Simulation summary

Within vdW-DF2, SiH2(NEt2)2 adsorbed on Ru(0001), with a full layer of H in fcc hollows (coverage 0.63 per nm², intact) (remark: at best metastable, as a reacted form is lower in r2SCAN+rVV10) is found to have a minimum Si-Ru distance between adsorbate Si and surface Ru of 2.49 Å.